With r2SCAN+rVV10, we obtain for Tl$_{2}$YGaBr$_{6}$ in R3 a Bader partial charge averaged over Tl sites of 0.72 e, a Bader partial charge averaged over Y sites of 2.08 e, a Bader partial charge averaged over Ga sites of 0.70 e and a Bader partial charge averaged over Br sites of -0.70 e.
With r2SCAN+rVV10, we obtain for CH4AgClN2S in Pbca a Bader partial charge averaged over Ag sites of 0.48 e, a Bader partial charge averaged over C sites of 1.10 e, a Bader partial charge averaged over N sites of -1.30 e, a Bader partial charge averaged over H sites of 0.48 e, a Bader partial charge averaged over S sites of -0.18 e and a Bader partial charge averaged over Cl sites of -0.72 e.
With r2SCAN meta-GGA, we obtain for Fe3Zn22 in C2/m a Bader partial charge averaged over Fe sites of -0.08 e and a Bader partial charge averaged over Zn sites of 0.01 e.
Calculations on CaPt$_{2}$Ga$_{4}$ in Pnma with r2SCAN meta-GGA yield a Bader partial charge averaged over Ca sites of 1.37 e, a Bader partial charge averaged over Pt sites of -1.46 e and a Bader partial charge averaged over Ga sites of 0.39 e.
Calculations on Sc$_{3}$AuZn$_{8}$ in R3m with r2SCAN meta-GGA yield a Bader partial charge averaged over Sc sites of 1.47 e, a Bader partial charge averaged over Au sites of -0.98 e and a Bader partial charge averaged over Zn sites of -0.43 e.
Calculations on shandite Co$_{3}$InSnS$_{2}$ with r2SCAN meta-GGA yield a Bader partial charge averaged over Co sites of 0.06 e, a Bader partial charge averaged over In sites of 0.77 e, a Bader partial charge averaged over Sn sites of 0.64 e and a Bader partial charge averaged over S sites of -0.79 e.
With r2SCAN meta-GGA, we obtain for TbB$_{2}$C$_{2}$ in P4/mbm a Bader partial charge averaged over Tb sites of 1.77 e, a Bader partial charge averaged over B sites of 1.73 e and a Bader partial charge averaged over C sites of -2.62 e.
With r2SCAN meta-GGA, we obtain for MnPt$_{5}$Ga in P4/mmm a Bader partial charge averaged over Mn sites of 1.15 e, a Bader partial charge averaged over Pt sites of -0.40 e and a Bader partial charge averaged over Ga sites of 0.86 e.
Calculations on Sr$_{6}$La$_{4}$Zn$_{3}$Ru$_{2}$O$_{20}$ in P1 with r2SCAN meta-GGA yield a Bader partial charge averaged over Sr sites of 1.60 e, a Bader partial charge averaged over La sites of 2.10 e, a Bader partial charge averaged over Zn sites of 1.36 e, a Bader partial charge averaged over Ru sites of 2.06 e and a Bader partial charge averaged over O sites of -1.31 e.
Calculations on Hf$_{3}$Ir$_{7}$Si$_{4}$ in C2/m with r2SCAN meta-GGA yield a Bader partial charge averaged over Hf sites of 1.89 e, a Bader partial charge averaged over Ir sites of -1.43 e and a Bader partial charge averaged over Si sites of 1.09 e.
Calculations on CsKNaI$_{3}$ in P2$_{1}$/m with r2SCAN+rVV10 yield a Bader partial charge averaged over Cs sites of 0.83 e, a Bader partial charge averaged over K sites of 0.82 e, a Bader partial charge averaged over Na sites of 0.85 e and a Bader partial charge averaged over I sites of -0.83 e.
Calculations on Rb$_{2}$CaCd$_{2}$S$_{4}$ in C2/m with r2SCAN+rVV10 yield a Bader partial charge averaged over Rb sites of 0.82 e, a Bader partial charge averaged over Ca sites of 1.52 e, a Bader partial charge averaged over Cd sites of 0.81 e and a Bader partial charge averaged over S sites of -1.19 e.